First-principles data

LiAg$_{2}$(001) slab [P2/m], 20.7 Å film; MACE-MPA-0 (machine-learned potential); surface energy σ 0.71 J m-2
TiWAl [Fmm2], (001) surface, 7.0 Å film; WC (remark: doubtful: it includes the strain energy of another functional's geometry); surface energy σ 2.41 J m-2
Fe$_{2}$GaN(100) slab [P2$_{1}$], 12.2 Å film; PBE (remark: doubtful: it includes the strain energy of another functional's geometry); surface energy σ 0.53 J m-2
AuAg(010) slab [Pmmn], 8.1 Å film; revPBE (remark: doubtful: it includes the strain energy of another functional's geometry); surface energy σ 0.62 J m-2
V$_{2}$MnFe(110) slab [P4/mmm], 6.0 Å film; BLYP (remark: doubtful: it includes the strain energy of another functional's geometry); surface energy σ 2.20 J m-2
CdHgSTe(11$\bar{2}$0) slab [P3m1], 4.5 Å film; PBE; surface energy σ 0.07 J m-2
ordered Sr$_{0.5}$Ca$_{0.5}$F$_{2}$(101) slab [P4/mmm], 6.5 Å film; PET-MAD-S 1.6+D3(BJ) (machine-learned potential); surface energy σ 0.55 J m-2
HfTiO4 [P21/m], (010) surface, 3.6 Å film; SevenNet-l3i5 (machine-learned potential); surface energy σ 0.48 J m-2
ScInN2 [C2/m], (100) surface, 13.7 Å film; PBE (remark: doubtful: it includes the strain energy of another functional's geometry); surface energy σ 0.80 J m-2
brookite (TiO$_{2}$), (010) slab, 13.8 Å film; rSCAN (remark: doubtful: it includes the strain energy of another functional's geometry); surface energy σ 1.21 J m-2; vs experimental value: TiO2 (brookite, Pbca): mean surface energy 1 J/m² (calorimetry)
Hg$_{2}$AsI(11$\bar{2}$0) slab [R3m], 6.8 Å film; PET-MAD-S 1.6 (machine-learned potential); surface energy σ 0.10 J m-2
Sc3AlN4 [C2/m], (010) surface, 4.7 Å film; r2SCAN; surface energy σ 3.10 J m-2
Ge2STe [R3m], (11-20) surface, 10.0 Å film; PBE (remark: doubtful: it includes the strain energy of another functional's geometry); surface energy σ 0.20 J m-2
GaAlO3 [R3c], (11-20) surface, 7.3 Å film; LDA; surface energy σ 2.03 J m-2
ordered In$_{0.5}$Al$_{0.5}$N(11$\bar{2}$0) slab [P3m1], 5.0 Å film; PBE (remark: doubtful: it includes the strain energy of another functional's geometry); surface energy σ 1.55 J m-2
Li$_{4}$NH(110) slab [I4$_{1}$/a], 3.4 Å film; LAK (remark: doubtful: it includes the strain energy of another functional's geometry); surface energy σ 0.75 J m-2
CaNiGeH [P4/nmm], (100) surface, 3.9 Å film; PET-OMat-S (machine-learned potential); surface energy σ 0.83 J m-2
Zn4SSe2Te [P3m1], (11-20) surface, 8.2 Å film; PBEsol (remark: doubtful: it includes the strain energy of another functional's geometry); surface energy σ 0.35 J m-2
ordered Hf$_{0.5}$Zr$_{0.5}$O$_{2}$(100) slab [Pmmn], 5.4 Å film; PBE (remark: doubtful: it includes the strain energy of another functional's geometry); surface energy σ 1.68 J m-2
NiAs-type VP(11$\bar{2}$0) slab [P6$_{3}$/mmc], 11.0 Å film; r2SCAN (remark: doubtful: it includes the strain energy of another functional's geometry); surface energy σ 2.02 J m-2
NbAs$_{2}$(100) slab [C2/m], 16.4 Å film; rSCAN (remark: doubtful: it includes the strain energy of another functional's geometry); surface energy σ 1.55 J m-2
BaAu$_{2}$(11$\bar{2}$0) slab [P6/mmm], 4.8 Å film; LDA (remark: doubtful: it includes the strain energy of another functional's geometry); surface energy σ 0.89 J m-2
2H Cu$_{3}$Al martensite(100) slab, 4.2 Å film; EAM (force field); surface energy σ 1.26 J m-2
CaC2-type LuC$_{2}$(100) slab, 3.5 Å film; revPBE+D3(BJ) (remark: doubtful: it includes the strain energy of another functional's geometry); surface energy σ 1.50 J m-2